DFT results

cubic C8 Ta1 Zr7 (space group Fm-3m, No. 225) was studied in DFT-r2SCAN, where its E_form equals -0.98 eV/atom. tetragonal Ba1 Mn2 Sn2 (space group I4/mmm, No. 139) was studied in DFT-r2SCAN, where its V/N equals 26.6 Å³ per atom. Fe4Co (space group I4/m) was studied in DFT-r2SCAN, where its ρ equals 8.12 g/cm^3, its decomposition energy ΔEd (compound minus competing phases) equals -1 meV per atom, its cohesion energy equals 4.78 eV/atom and its electronic density of states at the Fermi level N(EF) equals 0.46 per eV per atom. Within RPBE, the (103) face of tetragonal Ge2 Nd1 Ni2 (space group I4/mmm, No. 139) (remark: on (103), next to Ni) is found to have a dissociative adsorption barrier of gas-phase H2 (RPBE) of 0.41 eV and a H2 dissociation TS energy (RPBE) of 0.41 eV.